Computed values

surface reaction SiH3SiH2_ads → SiH3_ads + SiH2_ads over W(110) / optB88-vdW//rev-vdW-DF2 (remark: not checked against measurements; an adsorbate has partly split) / ΔE of reaction with adsorbates at infinite separation: -0.15 eV
gas-phase reaction Ti(OEt)4 + HF → TiF(OEt)3 + EtOH / r2SCAN-D4//PBE0-D3(BJ) (remark: not checked against measurements) / heat of reaction at 298 K (ΔH, negative if exothermic): -49.0 kJ/mol